We ran PBE0-D3(BJ)//ωB97X-D3(BJ) on the gas-phase dissociative ionization e⁻ + SbCl2(OSiMe3) → SbCl2⁺ + OSiMe3 + 2 e⁻ (remark: not checked against measurements) and found that its thermochemical threshold energy at 0 K is 12.05 eV.
When the gas-phase ion-pair formation e⁻ + SiMe2(OEt)2 → SiMe2(OEt)⁺ + OEt⁻ + e⁻ is calculated with CCSD(T)//ωB97X-D3(BJ) (remark: not checked against measurements), the thermochemical threshold energy at 0 K is 9.52 eV.
When the gas-phase dissociative ionization e⁻ + SiH3(SMe) → SiH3 + SMe⁺ (rearranged) + 2 e⁻ is calculated with PBE0-D3(BJ)//ωB97X-D3(BJ) (remark: not checked against measurements), the thermochemical threshold energy at 0 K is 11.48 eV.
We ran r2SCAN-D4//ωB97X-D3(BJ) on the gas-phase dissociative ionization e⁻ + SbMe2(NEtMe) → SbMe(NEtMe) + CH3⁺ + 2 e⁻ (remark: not checked against measurements) and found that its thermochemical threshold energy at 0 K is 12.34 eV.
When the gas-phase dissociative electron attachment e⁻ + Ru(MeCp)H → Ru(MeCp) + H⁻ is calculated with CCSD(T)//ωB97X-D3(BJ) (remark: not checked against measurements; some of this molecule's thresholds have a large triples correction), the thermochemical threshold energy at 0 K is 2.61 eV.
When the gas-phase ion-pair formation e⁻ + Ti(CH2Ph)Cl3 → Ti(CH2Ph)Cl2⁺ (rearranged) + Cl⁻ + e⁻ is calculated with r2SCAN-D4//ωB97X-D3(BJ) (remark: not checked against measurements), the thermochemical threshold energy at 0 K is 7.13 eV.
We ran CCSD(T)//ωB97X-D3(BJ) on the gas-phase dissociative ionization e⁻ + NiCl2(SMe2) → NiCl(SMe2)⁺ + Cl + 2 e⁻ (remark: not checked against measurements) and found that its thermochemical threshold energy at 0 K is 11.04 eV.
We ran PBE0-D3(BJ)//ωB97X-D3(BJ) on the gas-phase dissociative ionization e⁻ + Mn(EtCp)(OH) → Mn(EtCp)⁺ + OH + 2 e⁻ (remark: not checked against measurements) and found that its thermochemical threshold energy at 0 K is 10.58 eV.
We ran r2SCAN-D4//ωB97X-D3(BJ) on the gas-phase ion-pair formation e⁻ + Cr(CO)5(OH2) → Cr(CO)5⁻ + H2O⁺ + e⁻ (remark: not checked against measurements) and found that its thermochemical threshold energy at 0 K is 10.76 eV.
When the gas-phase dissociative ionization e⁻ + WO2(NEt2)2 → WO(NEt2)2⁺ + O + 2 e⁻ is calculated with PBE0-D3(BJ)//ωB97X-D3(BJ) (remark: not checked against measurements), the thermochemical threshold energy at 0 K is 13.15 eV.
We ran ωB97M-V//ωB97X-D3(BJ) on the gas-phase dissociative ionization e⁻ + Si(OMe)3(dmp) → Si(OMe)3 + dmp⁺ (rearranged) + 2 e⁻ (dmp: 3-dimethylaminopropyl) (remark: not checked against measurements) and found that its thermochemical threshold energy at 0 K is 9.08 eV.
We ran r2SCAN-D4//ωB97X-D3(BJ) on the gas-phase dissociative electron attachment e⁻ + NbPhCl4 → NbPhCl3⁻ + Cl (remark: not checked against measurements) and found that its thermochemical threshold energy at 0 K is 1.14 eV.
When the gas-phase dissociative electron attachment e⁻ + CoCp(CO)(OH2) → CoCp(CO)⁻ + H2O is calculated with ωB97M-V//ωB97X-D3(BJ) (remark: not checked against measurements; a ground state's spin is unsure; spin-contaminated), the thermochemical threshold energy at 0 K is -0.52 eV.
When the gas-phase dissociative ionization e⁻ + SbMe2(NHtBu) → SbMe(NHtBu)⁺ + CH3 + 2 e⁻ is calculated with B2GP-PLYP-D3(BJ)//ωB97X-D3(BJ) (remark: not checked against measurements), the thermochemical threshold energy at 0 K is 8.63 eV.
When the gas-phase dissociative ionization e⁻ + Pt(CO)2(NMe3) → Pt(CO)2⁺ + NMe3 + 2 e⁻ is calculated with B2GP-PLYP-D3(BJ)//ωB97X-D3(BJ) (remark: not checked against measurements), the thermochemical threshold energy at 0 K is 9.94 eV.
We ran PBE0-D3(BJ)//ωB97X-D3(BJ) on the gas-phase dissociative electron attachment e⁻ + P(SiMe3)Cl2 → PCl2⁻ + SiMe3 (remark: not checked against measurements) and found that its thermochemical threshold energy at 0 K is 1.33 eV.